Computed values

Calculations on ThCr2Si2-type As₂LaNi₂ with r2SCAN meta-GGA yield a density of states N(E) averaged over approximately E_F ± 0.2 eV of 0.495 states/eV per atom.
Calculations on AlAs₂In₃Sb₂ (P3m1) (pressure: 4 GPa) with r2SCAN meta-GGA yield a lattice parameter a of 4.286 Å, a c of 14.24 Å, a density of 5.607 g/cm^3, an average nearest-neighbor distance ⟨d_NN⟩ of 2.595 Å, a shortest As–X distance (X in the first shell) of 2.428 Å and a longest center-to-vertex distance in the As coordination polyhedron of 2.616 Å.
With HSE06 hybrid DFT, we obtain for Cs2K2Cu3Ag (Pmm2) a theoretical band gap of 0.00 eV.
With SCAN, we obtain for Mn₂PtSn (F4̄3m) (remark: not the ground state) an E_f of -0.27 eV atom⁻¹.
Calculations on Ta4W4TiRu (P-1) with rev-vdW-DF2 (remark: doubtful: it includes the strain energy of another functional's geometry) yield an enthalpy of mixing ΔH_mix from the C2/m end members Ta₂W₂Ru and Ta₂W₂Ti of -78.99 meV/atom.
With DFT (PBEsol), we obtain for BrF₂Rb (P6₃/mmc) an E_f of -1.85 eV atom⁻¹.
Calculations on AlRhF6 (R-3) with B3PW91 yield a theoretical band gap of 4.53 eV.
With DFT (PBEsol), we obtain for CoFe₂RuSi₄Sr₂ (C222) an E_f of -0.53 eV atom⁻¹.
Calculations on K2CaMgAs2 (P-4m2) with r2SCAN meta-GGA (remark: without LO-TO splitting) yield a highest optical phonon frequency at Γ of 259 cm-1.
With r2SCAN+D3(BJ), we obtain for Hf2TaSe3Te3 (P3m1) (-1.5% biaxial strain in the (0001) plane) a density of states N(E) averaged over approximately E_F ± 0.2 eV of 0.387 states/eV per atom, a strain energy E_s of 4.764 meV/atom and an average of the two in-plane principal stresses (tension taken as positive) of -1.970 GPa.
With PET-OMat-S (machine-learned potential), we obtain for B₂Co₂Nb (I4/mmm) an incompressibility of 270 GPa.
Calculations on Ga3AlAs4 (Pm) with PET-OMat-S (machine-learned potential) yield an atomic volume of 23.7 A^3/atom.
With HISS, we obtain for AsBaPRh₂ (I4mm) a density of states N(E) averaged over approximately E_F ± 0.2 eV of 0.384 states/eV per atom.
Calculations on AsCsKNa (P3̄m1) with HSE06 hybrid DFT yield an E_f of -0.40 eV atom⁻¹.
With HSE06 hybrid DFT, we obtain for MgSe₄Zn₃ (P4̄3m) an atomic volume of 23.9 A^3/atom.
With PBEsol+DMFT, we obtain for 3R-MoTe2 (R3m) a largest long-lived d-shell local moment in the paramagnetic state of 0.000 Bohr magnetons and a maximum instantaneous local moment of a d shell of 1.785 Bohr magnetons.
With HISS, we obtain for AsPTa₂ (Pmc2₁) (using the Mo₂AsP cell parameters) a density of states N(E) averaged over approximately E_F ± 0.2 eV of 0.190 states/eV per atom.
With vdW-DF3-opt2, we obtain for Ni2CuIn (P4/mmm) a density of states N(E) averaged over approximately E_F ± 0.2 eV of 0.336 states/eV per atom and a Fermi-surface average of v_F of 4.443 10⁵ m/s.
With r2SCAN meta-GGA, we obtain for BeSeTeZn (P3m1) (pressure: 0.5 GPa) a dilatation ΔV/V of -0.779 %.
Calculations on HfTa2WO10 (P4mm) with r2SCAN meta-GGA yield a theoretical band gap of 1.89 eV.
With r2SCAN meta-GGA, we obtain for α-aluminium arsenate (biaxial ε_∥ = +1.5%, (0001) plane) (remark: without LO-TO splitting) a highest optical phonon frequency at Γ of 1026 cm-1.
Calculations on Al₂InN₃ (P3̄m1) (+3% strain applied along the [11̄00] axis) with HSE06 hybrid DFT yield a theoretical smallest valence-to-conduction band gap at the same k-point of 3.890 eV.
Calculations on Cs₂Na₂SeTe (P4mm) with PET-OMat-S (machine-learned potential) yield an E_f of -1.07 eV atom⁻¹.
With DFT (PBEsol), we obtain for Ag₄Nb (I4/m) (-3% biaxial strain parallel to (001), zero out-of-plane strain) (remark: without LO-TO splitting) a highest optical phonon frequency at Γ of 215 cm-1.